Calculations on Ni₂SiAl (#123) with r2SCAN yield a N(E) within ~0.2 eV of EF of 0.260 states/eV per atom and an average Fermi velocity of 8.076 10⁵ m/s.
Calculations on CuCaOS (#47) with LAK (remark: doubtful) yield a N(E) within ~0.2 eV of EF of 0.198 states/eV per atom.
With optB88-vdW, we obtain for MoPtS₄ (#10) (at a pressure of 1 GPa) a N(E) within ~0.2 eV of EF of 0.579 states/eV per atom.
With PBEsol, we obtain for MoW₄CAs₄ (#156) (-2.25% (112̄0) biaxial strain) a N(E) within ~0.2 eV of EF of 0.424 states/eV per atom, an energy difference ΔE with respect to the unstrained lattice of 21.92 meV/atom and an average in-plane stress (tensile positive) of -10.65 GPa.
With AM05, we obtain for TiHfCN (R3m) (+3% uniaxial strain along [0001], other dimensions held) a N(E) within ~0.2 eV of EF of 0.311 states/eV per atom and an average Fermi velocity of 6.504 10⁵ m/s.
With PBE, we obtain for La2RuAlO6 (P4/mmm) a N(E) within ~0.2 eV of EF of 0.355 states/eV per atom.
Calculations on SnMgSb₂ (#160) (in the unit cell of MgSnBi₂) with PBE (remark: doubtful) yield a N(E) within ~0.2 eV of EF of 0.211 states/eV per atom.
With PBE, we obtain for AlNi₂W (#225) (in the unit cell of TiNi₂Al) a N(E) within ~0.2 eV of EF of 0.661 states/eV per atom, an average Fermi velocity of 3.846 10⁵ m/s and a maximum spin magnetic moment on a single atom of 0.000 μB.